Rh-Ni-Al compound Rh₃NiAl₆ in No. 38, 12 GPa; PBEsol; average DOS within approximately ±0.2 eV of the Fermi level 0.424 states/eV per atom
Cu3Au-type Ni₃Sn; PBEsol+SOC (remark: doubtful: the average over energy may be far from the value at the Fermi level itself, and can even change the other way); average DOS within approximately ±0.2 eV of the Fermi level 0.703 states/eV per atom
Ta-Ni compound Ta₅Ni in No. 12; r2SCAN; average DOS within approximately ±0.2 eV of the Fermi level 0.835 states/eV per atom; E − E(P4/mmm) -1.96 meV atom⁻¹
LaCoAs in I41md; PBEsol+SOC; average DOS within approximately ±0.2 eV of the Fermi level 1.034 states/eV per atom
Sr-Ir-In compound SrIrIn₂ in No. 63; rSCAN; average DOS within approximately ±0.2 eV of the Fermi level 0.481 states/eV per atom
cobalt silicide (Co₃Si) in No. 225, keeping the Ru₃Si lattice; WC; average DOS within approximately ±0.2 eV of the Fermi level 1.258 states/eV per atom; average Fermi velocity 2.167 10⁵ m/s; spin polarization near the Fermi level -65.23 %; max. atomic spin moment m_s 1.775 μB
Rh-Ag-Cu-Al compound RhAgCuAl₅ in No. 156; LDA; average DOS within approximately ±0.2 eV of the Fermi level 0.340 states/eV per atom
Ru-Cu-Al compound RuCuAl₄ in No. 123, under biaxial strain of +1.5% in the (001) plane; WC; average DOS within approximately ±0.2 eV of the Fermi level 0.447 states/eV per atom
scandium copper oxide (Sc₂CuO₄) in No. 139; HSE06; average DOS within approximately ±0.2 eV of the Fermi level 0.073 states/eV per atom
Ca-Mg compound Ca₃Mg in No. 63; PBEsol; average DOS within approximately ±0.2 eV of the Fermi level 1.236 states/eV per atom
GeSb2S4 in R-3m; revTPSS; average DOS within approximately ±0.2 eV of the Fermi level 0.368 states/eV per atom
ScMnPb in P4/nmm; MS-PBEl; average DOS within approximately ±0.2 eV of the Fermi level 0.718 states/eV per atom; spin polarization near the Fermi level -33.73 %; max. atomic spin moment m_s 3.560 μB
AgZn5 in P4/mmm; HSE06; average DOS within approximately ±0.2 eV of the Fermi level 0.229 states/eV per atom; E − E(P-62m) 51.69 meV atom⁻¹
Zr3AlN in Cmcm; LDA; average DOS within approximately ±0.2 eV of the Fermi level 0.646 states/eV per atom
Hf4ZrN4 in I4/m; PBEsol; average DOS within approximately ±0.2 eV of the Fermi level 0.420 states/eV per atom; Voigt–Reuss–Hill shear modulus 129.7 GPa; Hill-averaged Young's modulus 329.6 GPa; single-crystal elastic constant C11 430.0 GPa; single-crystal elastic constant C12 125.3 GPa; single-crystal elastic constant C13 152.8 GPa
Pt-Au-In compound PtAu₄In in No. 187; LDA; average DOS within approximately ±0.2 eV of the Fermi level 0.388 states/eV per atom
Ta-Os compound Ta₅Os in No. 123; LAK; average DOS within approximately ±0.2 eV of the Fermi level 0.650 states/eV per atom
Ta-Pt compound TaPt₃ in No. 221, under biaxial strain of +2% in the (110) plane; TM; average DOS within approximately ±0.2 eV of the Fermi level 1.226 states/eV per atom; average Fermi velocity 2.504 10⁵ m/s; strain energy per atom 15.04 meV atom⁻¹; average in-plane normal stress (+ tensile, − compressive) 7.977 GPa
indium vanadium fluoride (InVF₆) in No. 225; TPSS (remark: doubtful: the average over energy may be far from the value at the Fermi level itself, and can even change the other way); average DOS within approximately ±0.2 eV of the Fermi level 1.010 states/eV per atom
In₃BSb₄ in No. 166, 6 GPa; LDA; average DOS within approximately ±0.2 eV of the Fermi level 0.482 states/eV per atom
Ru-Rh-Co compound RuRhCo₆ in No. 25, under biaxial strain of +2% in the (001) plane; r2SCAN; average DOS within approximately ±0.2 eV of the Fermi level 0.975 states/eV per atom; spin polarization near the Fermi level -34.83 %; max. atomic spin moment m_s 1.929 μB
Ta-V-W compound Ta₄VW₅ in No. 123; r2SCAN+rVV10; average DOS within approximately ±0.2 eV of the Fermi level 0.714 states/eV per atom
Mn-Cu-Pb compound Mn₂CuPb in No. 216; r2SCAN; average DOS within approximately ±0.2 eV of the Fermi level 0.407 states/eV per atom; average Fermi velocity 4.868 10⁵ m/s; spin polarization near the Fermi level 21.41 %; max. atomic spin moment m_s 3.914 μB
copper bismuth manganese selenide (Cu₂BiMnSe₄) in No. 121; LDA; average DOS within approximately ±0.2 eV of the Fermi level 0.371 states/eV per atom; spin polarization near the Fermi level 92.15 %; max. atomic spin moment m_s 3.805 μB